Calculated properties

At the hybrid DFT (HSE06) level, the (10-11) surface of Ag7In6 (space group R-3m) (4.8 Å film) shows a density of states N(E) averaged over approximately EF ± 0.2 eV of 0.396 states/eV per atom.
At the DFT (PBEsol) level, strontium tin selenide (SrSn2Se3) (space group Pmc21, #26) shows a calculated bandgap energy of 0.21 eV.
At the SCAN level, MgAgInSeS2 (space group Cm, #8) (remark: doubtful: it includes the strain energy of another functional's geometry) shows an energy relative to the composition-weighted average of MgAgInSe3 and MgAgInS3 in their Cm forms of 11.89 meV atom⁻¹.
At the DFT (r2SCAN) level, the (001) surface of magnesium tungsten nitride (Mg3WN3) (space group Cmcm, #63) (film thickness 4.4 Å) shows a conduction band minimum below the vacuum level of 2.69 eV.
At the DFT (PBEsol) level, the (100) surface of Sc2CoAl4Ge2 (space group I4/mmm) (4.0 Å film) shows a surface energy σ of 1.61 J/m2.
According to DFT (r2SCAN), tin telluride (SnTe5) (space group P2/m, #10) has a density of states N(E) averaged over approximately EF ± 0.2 eV of 0.390 states/eV per atom.
According to DFT (LDA), Ga7P2As3Sb2 (space group R3m) (remark: doubtful: it includes the strain energy of another functional's geometry) has a formation energy of -0.25 eV per atom.
At the HISS level, the (100) surface of Sc2Co2Si (space group Immm) (3.8 Å film) (remark: doubtful: it includes the strain energy of another functional's geometry) shows a surface energy σ of 1.81 J/m2.